TASK on r2SCAN geometries predicts that the 4H polytype of SiC (P6₃mc) with cadmium substituted for 2.78% of its silicon atoms (1.3×10²¹ dopants per cm³) (neutral impurity under periodic boundary conditions, hexagonal-layer site surrounded by 4 C, site-symmetry group 3m, cell held at the undoped r2SCAN lattice, without spin-orbit coupling) (remark: not checked against measurements; another form is close in energy, and other methods may prefer it; the valence band edge is ill-defined) has a computed mean energy of the majority-spin in-gap impurity band above the valence band maximum of 0.19 eV, a computed bottom of the majority-spin impurity band in the band gap, measured from the valence band maximum of -0.04 eV, a computed upper limit of the majority-spin band of impurity gap states above the valence-band maximum (VBM) of 0.36 eV, a fractional occupation of the majority-spin impurity band in the band gap of 99 %, a percentage cadmium character of the dopant-induced in-gap band in the majority spin channel of 15 % and a projection of the spin-up (majority) in-gap impurity band onto the atoms adjacent to Cd of 37 %.

TASK on r2SCAN geometries gives 3C-SiC (F-43m) with Cd on 3.12% of the Si sites (1.5×10²¹ cm⁻³) (periodic array of neutral dopants, at the undoped r2SCAN lattice, no spin-orbit coupling) (remark: not checked against measurements; the valence band edge is ill-defined) a computed mean energy of the majority-spin in-gap impurity band above the valence band maximum of 0.16 eV, a computed bottom of the majority-spin impurity band in the band gap, measured from the valence band maximum of 0.04 eV, a computed upper limit of the majority-spin band of impurity gap states above the valence-band maximum (VBM) of 0.28 eV, a fractional occupation of the majority-spin impurity band in the band gap of 100 %, a percentage cadmium character of the dopant-induced in-gap band in the majority spin channel of 14 % and a projection of the spin-up (majority) in-gap impurity band onto the atoms adjacent to Cd of 33 %.

LAK on r2SCAN geometries gives 3C-SiC:V (F-43m, [V] = 1.5×10²¹ cm⁻³, 3.12% of Si sites) (periodic doping, neutral charge state, lattice vectors held at pristine r2SCAN values, -42m symmetry at the dopant, SOC off) (remark: not checked against measurements; another form is close in energy, and other methods may prefer it) a computed mean energy of the majority-spin in-gap impurity band above the valence band maximum of 1.27 eV, a computed bottom of the majority-spin impurity band in the band gap, measured from the valence band maximum of 1.19 eV, a computed upper limit of the majority-spin band of impurity gap states above the valence-band maximum (VBM) of 1.34 eV, a fractional occupation of the majority-spin impurity band in the band gap of 100 %, a percentage vanadium character of the dopant-induced in-gap band in the majority spin channel of 82 % and a projection of the spin-up (majority) in-gap impurity band onto the atoms adjacent to V of 4 %.

HSE06 on r2SCAN geometries gives molybdenum-doped α-Ga2O3 (R-3c), 3.12% Ga-site substitution, 1.3×10²¹ cm⁻³ (periodic dopants in charge state q = 0, undoped lattice parameters from r2SCAN, w/o SOC) (remark: not checked against measurements) a computed mean energy of the majority-spin in-gap impurity band above the valence band maximum of 2.76 eV, a computed bottom of the majority-spin impurity band in the band gap, measured from the valence band maximum of 2.70 eV, a computed upper limit of the majority-spin band of impurity gap states above the valence-band maximum (VBM) of 2.85 eV, a fractional occupation of the majority-spin impurity band in the band gap of 100 %, a percentage molybdenum character of the dopant-induced in-gap band in the majority spin channel of 78 % and a projection of the spin-up (majority) in-gap impurity band onto the atoms adjacent to Mo of 14 %.

TASK on r2SCAN geometries gives zinc-doped c-BN (F-43m) (Zn on 3.12% of B sites, 2.7×10²¹ Zn atoms per cm³) (periodic dopants in charge state q = 0, undoped lattice parameters from r2SCAN, w/o SOC) (remark: not checked against measurements; its carriers are neither clearly free nor bound; the valence band edge is ill-defined) a computed mean energy of the majority-spin in-gap impurity band above the valence band maximum of 0.10 eV, a computed bottom of the majority-spin impurity band in the band gap, measured from the valence band maximum of -0.06 eV, a computed upper limit of the majority-spin band of impurity gap states above the valence-band maximum (VBM) of 0.32 eV, a fractional occupation of the majority-spin impurity band in the band gap of 97 %, a percentage zinc character of the dopant-induced in-gap band in the majority spin channel of 15 % and a projection of the spin-up (majority) in-gap impurity band onto the atoms adjacent to Zn of 33 %.

HSE06 on r2SCAN geometries predicts that Zn2SnO4 (P4122) with Mo at 1.5×10²¹ cm⁻³ on 12.5% of Sn sites (periodic dopants in charge state q = 0, undoped lattice parameters from r2SCAN, w/o SOC) (remark: not checked against measurements) has a computed mean energy of the majority-spin in-gap impurity band above the valence band maximum of 1.79 eV, a computed bottom of the majority-spin impurity band in the band gap, measured from the valence band maximum of 1.70 eV, a computed upper limit of the majority-spin band of impurity gap states above the valence-band maximum (VBM) of 1.88 eV, a fractional occupation of the majority-spin impurity band in the band gap of 100 %, a percentage molybdenum character of the dopant-induced in-gap band in the majority spin channel of 71 % and a projection of the spin-up (majority) in-gap impurity band onto the atoms adjacent to Mo of 18 %.

r²SCAN gives AlN (P63mc) with S on 1.39% of the N sites (6.7×10²⁰ cm⁻³) (periodic array of neutral dopants, at the undoped r2SCAN lattice, site symmetry m, no spin-orbit coupling) (remark: not checked against measurements) a computed mean energy of the majority-spin in-gap impurity band above the valence band maximum of 4.00 eV, a computed bottom of the majority-spin impurity band in the band gap, measured from the valence band maximum of 3.89 eV, a computed upper limit of the majority-spin band of impurity gap states above the valence-band maximum (VBM) of 4.04 eV, a fractional occupation of the majority-spin impurity band in the band gap of 100 %, a percentage sulfur character of the dopant-induced in-gap band in the majority spin channel of 0.0 % and a projection of the spin-up (majority) in-gap impurity band onto the atoms adjacent to S of 21 %.

r²SCAN predicts that InP (F-43m) with Pb replacing 1.56% of the In atoms (3.1×10²⁰ cm⁻³) (neutral dopants in a periodic supercell, lattice constants fixed at the undoped r2SCAN+rVV10 values, without SOC) (remark: not checked against measurements) has a computed mean energy of the majority-spin in-gap impurity band above the valence band maximum of 1.02 eV, a computed bottom of the majority-spin impurity band in the band gap, measured from the valence band maximum of 0.69 eV, a computed upper limit of the majority-spin band of impurity gap states above the valence-band maximum (VBM) of 1.08 eV, a fractional occupation of the majority-spin impurity band in the band gap of 95 %, a percentage lead character of the dopant-induced in-gap band in the majority spin channel of 26 % and a projection of the spin-up (majority) in-gap impurity band onto the atoms adjacent to Pb of 48 %.